Simulation summary

Q: What does optB86b-vdW give for a bilayer of GaSe-type GaInSe2 (Se-Ga-In-Se from the bottom) on GaSe-type GaInSe2 (Se-In-Ga-Se from the bottom) in AbbA AccA stacking (sites lettered from the bottom, anions in capitals) (remark: not checked against measurements; sensitive to the choice of valence shells)?
A: The ΔE relative to AbbA BaaB stacking is 79.44 meV per unit cell and the interlayer gap Δz between the interfacial atomic planes is 3.849 Å.

Q: What does LDA give for a bilayer of GaSe-type GaInTe2 (Te-In-Ga-Te from the bottom) on GaSe-type GaInTe2 (Te-Ga-In-Te from the bottom) midway between AbbA BaaB and AbbA CbbC stacking (site letters run upward through the stack, cations lowercase and anions uppercase) (remark: not checked against measurements)?
A: The ΔE relative to AbbA BaaB stacking is 23.69 meV per unit cell and the interlayer gap Δz between the interfacial atomic planes is 3.334 Å.